An O atom (neighbours Ga at 1.99 Å (which has 5 O), Ga at 2.00 Å (5 O), In at 2.11 Å (5 O)) in amorphous InGaZnO_x (In/Ga/Zn molar ratio 1/4/1) (defect-free, quenched sample 8, 1 eV broadening, energy scale calibrated to ZnO's measured peak) was studied in r2SCAN with a full core hole (remark: such values missed their lab check; a learned potential made the glass), where its O K-edge XANES onset energy at σ = 0.25 Mb equals 531.75 eV, its centre of gravity of the oxygen K-edge X-ray absorption spectrum over 528–548 eV equals 538.62 eV, its energy of the 1st of 4 peaks in the oxygen K-edge X-ray absorption spectrum equals 533.1 eV, its absorption peak position E_peak at the O K edge (peak 2 of 4) equals 534.4 eV, its O K-edge XANES peak position (peak 3 of 4) equals 538.4 eV and its photon energy of the 4th of 4 absorption maxima at the oxygen K edge equals 541.9 eV.
An O atom (neighbours Ga at 1.94 Å (which has 4 O), In at 2.22 Å (5 O), In at 2.22 Å (5 O), In at 2.30 Å (6 O); 1.67 Å from the defect) at an O vacancy (charge +2; the missing O was bonded to 2 In, 1 Ga and 1 Zn; nearest metals In at 2.0 Å, Ga at 2.1 Å, In at 2.6 Å, Zn at 2.8 Å and Zn at 3.2 Å) in amorphous InGaZnO_x (In/Ga/Zn molar ratio 3/1/2) (1 eV broadening, energy scale calibrated to ZnO's measured peak) was studied in r2SCAN with a full core hole (remark: such values missed their lab check; a learned potential made the glass; includes a lasting rearrangement of the glass), where its O K-edge XANES onset energy at σ = 0.25 Mb equals 532.11 eV, its centre of gravity of the oxygen K-edge X-ray absorption spectrum over 528–548 eV equals 537.95 eV, its energy of the 1st of 2 peaks in the oxygen K-edge X-ray absorption spectrum equals 533.6 eV and its absorption peak position E_peak at the O K edge (peak 2 of 2) equals 539.6 eV.
Within r2SCAN with half a core hole, an O atom (neighbours In at 2.05 Å (which has 5 O), In at 2.07 Å (6 O), In at 2.12 Å (5 O)) in amorphous InGaZnO_x (In/Ga/Zn molar ratio 10/1/1) (defect-free, quenched sample 5, 1 eV broadening, energy scale calibrated to ZnO's measured peak) (remark: such values missed their lab check; a learned potential made the glass) is found to have an O K-edge XANES onset energy at σ = 0.25 Mb of 531.56 eV, a centre of gravity of the oxygen K-edge X-ray absorption spectrum over 528–548 eV of 538.38 eV, an energy of the 1st of 2 peaks in the oxygen K-edge X-ray absorption spectrum of 534.6 eV and an absorption peak position E_peak at the O K edge (peak 2 of 2) of 539.8 eV.
Within LAK with a full core hole on r2SCAN geometries, an O atom (of a hydroxyl; neighbours Ga at 1.89 Å (which has 4 O), In at 2.33 Å (6 O), In at 2.35 Å (6 O); H at 1.003 Å; 1.0 Å from the defect) at interstitial H (charge +1; as a hydroxyl; nearest metals Ga at 2.3 Å, In at 2.4 Å, Ga at 2.6 Å, In at 3.0 Å and In at 3.4 Å) in amorphous In-Ga-O with In:Ga = 2:1 (1 eV broadening, energy scale calibrated to ZnO's measured peak) (remark: such values missed their lab check; a learned potential made the glass) is found to have an O K-edge XANES onset energy at σ = 0.25 Mb of 533.83 eV, a centre of gravity of the oxygen K-edge X-ray absorption spectrum over 528–548 eV of 539.74 eV, an energy of the 1st of 4 peaks in the oxygen K-edge X-ray absorption spectrum of 536.0 eV, an absorption peak position E_peak at the O K edge (peak 2 of 4) of 537.6 eV, an O K-edge XANES peak position (peak 3 of 4) of 540.6 eV and a photon energy of the 4th of 4 absorption maxima at the oxygen K edge of 544.7 eV.
Within LAK with a full core hole on r2SCAN geometries, an O atom (of a hydroxyl; neighbours Ga at 1.94 Å (which has 4 O), Zn at 2.19 Å (4 O), Zn at 2.21 Å (4 O); H at 0.989 Å; 0.99 Å from the defect) at interstitial H (charge +1; as a hydroxyl; nearest metals Ga at 2.4 Å, Ga at 2.6 Å, Zn at 2.7 Å, Zn at 2.9 Å and In at 3.2 Å) in amorphous InGaZnO4 of low density (4.75 g/cm³) (1 eV broadening, energy scale calibrated to ZnO's measured peak) (remark: such values missed their lab check; a learned potential made the glass) is found to have an O K-edge XANES onset energy at σ = 0.25 Mb of 533.72 eV, a centre of gravity of the oxygen K-edge X-ray absorption spectrum over 528–548 eV of 539.23 eV, an energy of the 1st of 2 peaks in the oxygen K-edge X-ray absorption spectrum of 535.3 eV and an absorption peak position E_peak at the O K edge (peak 2 of 2) of 537.9 eV.
Within r2SCAN with a full core hole, an O atom (neighbours Ga at 1.82 Å (which has 4 O), Ga at 1.86 Å (4 O), Ga at 2.13 Å (5 O)) in amorphous Ga2O3 (defect-free, quenched sample 6, rearranged to a lower form, 1 eV broadening, energy scale calibrated to ZnO's measured peak) (remark: such values missed their lab check; a learned potential made the glass) is found to have an O K-edge XANES onset energy at σ = 0.25 Mb of 532.08 eV, a centre of gravity of the oxygen K-edge X-ray absorption spectrum over 528–548 eV of 538.82 eV, an energy of the 1st of 2 peaks in the oxygen K-edge X-ray absorption spectrum of 535.4 eV and an absorption peak position E_peak at the O K edge (peak 2 of 2) of 539.1 eV.
Within r2SCAN with half a core hole, an O atom (neighbours In at 2.10 Å (which has 5 O), In at 2.12 Å (6 O), In at 2.16 Å (6 O), In at 2.24 Å (6 O)) in amorphous InGaZnO_x (In/Ga/Zn molar ratio 4/1/1) (defect-free, quenched sample 2, 1 eV broadening, energy scale calibrated to ZnO's measured peak) (remark: such values missed their lab check; a learned potential made the glass) is found to have an O K-edge XANES onset energy at σ = 0.25 Mb of 531.55 eV, a centre of gravity of the oxygen K-edge X-ray absorption spectrum over 528–548 eV of 538.72 eV, an energy of the 1st of 4 peaks in the oxygen K-edge X-ray absorption spectrum of 533.4 eV, an absorption peak position E_peak at the O K edge (peak 2 of 4) of 536.5 eV, an O K-edge XANES peak position (peak 3 of 4) of 539.3 eV and a photon energy of the 4th of 4 absorption maxima at the oxygen K edge of 546.4 eV.
Within r2SCAN with half a core hole, an O atom (neighbours Zn at 1.83 Å (which has 3 O), Zn at 1.90 Å (4 O), Zn at 1.98 Å (4 O); 2.98 Å from the defect) at an O vacancy (charge +2; the missing O was bonded to 4 Zn; nearest metals Zn at 1.9 Å, Zn at 2.1 Å, Zn at 2.4 Å, Zn at 3.0 Å and Zn at 3.3 Å) in amorphous Ga-Zn oxide (Ga:Zn = 1:2) (1 eV broadening, energy scale calibrated to ZnO's measured peak) (remark: such values missed their lab check; a learned potential made the glass) is found to have an O K-edge XANES onset energy at σ = 0.25 Mb of 531.09 eV, a centre of gravity of the oxygen K-edge X-ray absorption spectrum over 528–548 eV of 538.90 eV, an energy of the 1st of 4 peaks in the oxygen K-edge X-ray absorption spectrum of 534.2 eV, an absorption peak position E_peak at the O K edge (peak 2 of 4) of 536.1 eV, an O K-edge XANES peak position (peak 3 of 4) of 541.9 eV and a photon energy of the 4th of 4 absorption maxima at the oxygen K edge of 546.0 eV.